We ran r²SCAN+rVV10 on LiSbP2Se6 (P2_1) and found that its density ρ is 4.43 g/cm^3, its formation energy ΔEcp relative to the most competing phases is 34 meV per atom and its cohesive energy of the solid is 3.14 eV per atom.